Calculated properties

formula & symmetry & system & method & remark & result \\
\hline
tetragonal SnAu$_3$Sb$_2$ & I4/mmm, no. 139 & - & DFT (PBEsol) & - & B$_0$ 91 GPa \\
tetragonal Ir$_3$Zr$_2$Mg & P4/mmm, no. 123 & Ni$_{Ir}$ center (next to 6 Ir, 4 Mg and 4 Zr), substitution level 1/12 & DFT-LDA & - & electronic DOS in a window of about ±0.4 eV centered on the Fermi energy 0.566 states/eV per atom \\
LaPd4Sn2 & P42/mnm & (001) surface, 6.3 Å film & rev-vdW-DF2 & - & electronic DOS in a window of about ±0.2 eV centered on the Fermi energy 0.741 states/eV per atom \\
rhombohedral Pb$_2$Si$_4$CGe$_5$ & R3, no. 146 & - & r2SCAN meta-GGA & - & enthalpy of formation 0.34 eV/atom \\
HfTiV2O8 & Pm & - & LDA+U & - & maximum site-projected spin moment 1.033 μ_B \\
orthorhombic GaCrAg$_2$F$_8$(010) surface & Cmmm, no. 65 & slab thickness = 3.8 Å & HSE06 hybrid DFT & - & net magnetization 0.25 μ_B/atom \\
hexagonal ordered Na$_{0.75}$Li$_{0.25}$BC & P$\bar{6}$m2, no. 187 & - & HSE06 hybrid DFT & - & C33 224.7 GPa; C44 43.53 GPa; ω$_{max}$(Γ) of the simulation cell 1131 cm⁻¹; Hill-averaged Poisson ratio 0.194 \\
tetragonal Al$_3$Ni$_2$Ta & P4/mmm, no. 123 & - & r2SCAN meta-GGA & - & cell volume per atom 13.3 A^3/atom \\
tetragonal Al$_8$Ru & I4/mmm, no. 139 & - & r2SCAN meta-GGA & - & cell volume per atom 15.2 A^3/atom \\
3R beta-CuCNS & R3m, no. 160 & Ru$_{Cu}$ center, substitution level 1/8 & MS0 & - & total spin moment m$_s$ of the cell 2.999 μ_B; maximum site-projected spin moment 1.967 μ_B \\
hexagonal InZnCa(10$\bar{1}$0) surface & P$\bar{6}$2m, no. 189 & slab thickness = 18.8 Å & HSE06 hybrid DFT & doubtful: it includes the strain energy of another functional's geometry & surface formation energy 0.73 J/m² \\
cubic SnO$_2$(001) surface & Fd$\bar{3}$m, no. 227 & slab thickness = 9.0 Å & r2SCAN meta-GGA & - & mean nearest-neighbour distance 2.071 Å; film thickness measured between the outermost atomic centers 7.125 Å; minimum atomic pair distance r$_{min}$ 2.012 Å \\
Ba4AgGe & C2/c & - & MGGAC & - & electronic DOS in a window of about ±0.4 eV centered on the Fermi energy 0.830 states/eV per atom \\
K3NaS2O8 & P-3m1 & - & HSE06@PBE & - & calculated maximum gap around the Fermi energy 7.434 eV; calculated electronic gap between occupied and empty levels 7.434 eV \\
hexagonal BiGa$_5$Sr$_5$ & P$\bar{6}$m2, no. 187 & Bi$_{Ga}^{×}$ center (12-fold site), 33-atom cell, chemical potentials of the pure elements & SG4 & doubtful: it includes the strain energy of another functional's geometry & defect formation energy 0.56 eV \\
rhombohedral Ni$_2$PdSi$_4$ & R$\bar{3}$m, no. 166 & - & vdW-DF-cx & - & calculated band gap 0.00 eV \\
rhombohedral AcOH & R$\bar{3}$m, no. 166 & V$_{Ac}^{×}$ center, 24-atom supercell & DFT (PBEsol) & - & average outward relaxation of the first-neighbor shell around the defect 0.369 Å; max. displacement of host atoms 0.541 Å \\
tetragonal Zn$_4$Cu$_3$Ag & P4/mmm, no. 123 & Ga$_{Cu}$ center (site 3 of 3), substitution level 1/12 & r2SCAN+D3(BJ)-ATM & doubtful: it includes the strain energy of another functional's geometry & energy of substitution 0.38 eV \\
monoclinic ordered RuCoSi$_{0.75}$Ge$_{0.25}$ & Pm, no. 6 & - & r2SCAN meta-GGA & - & a 5.050 Å; b-axis length 4.003 Å; length of lattice vector c 7.212 Å; theoretical density 9.104 g/cm3; mean nearest-neighbour distance 2.393 Å; β (conventional cell) 94.39 degrees \\
rock-salt ZrN & - & O$_{N}$ center, substitution level 1/16 & r2SCAN meta-GGA & - & electronic DOS in a window of about ±0.4 eV centered on the Fermi energy 0.311 states/eV per atom \\
HfTaSe2Te2 & Cm & - & optB86b-vdW & doubtful: it includes the strain energy of another functional's geometry & enthalpy of formation -0.79 eV/atom \\
fergusonite NbYO$_4$ & - & In$_{Nb}$ center, substitution level 1/4 & r2SCAN meta-GGA & - & total spin moment m$_s$ of the cell 2 μ_B; maximum site-projected spin moment 0.657 μ_B \\
BaHf3N4 & P63/mmc & Ti substituting for Hf (site 2 of 2), 1 in 18 & optPBE-vdW & doubtful: it includes the strain energy of another functional's geometry & energy of substitution 0.67 eV \\
rhombohedral ordered Hg$_{0.2}$Zn$_{0.8}$Se$_{0.2}$Te$_{0.8}$(11$\bar{2}$0) surface & R3m, no. 160 & slab thickness = 8.6 Å & r2SCAN meta-GGA & - & valence band maximum below the vacuum level 5.47 eV \\